First-principles data

crystal, system, functional, remark, result
OH adsorbed on Ir(211) with an F precoverage of 14.6 nm⁻², A = 1.09 nm², rev-vdW-DF2, "the layer rearranges into a higher form than its reference, and a lower one may exist; the layer has a lower arrangement that the search missed", minimum bond length from adsorbed-species oxygen to surface iridium 2.06 Å; d(O–H) in the adsorbate 1.01 Å
O3 on an initially clean (110) surface of IrO2, "undissociated, 0.83 molecules/nm²", rev-vdW-DF2, the thin slab distorts, "min. d(O–Ir), adsorbate O to surface Ir 1.93 Å"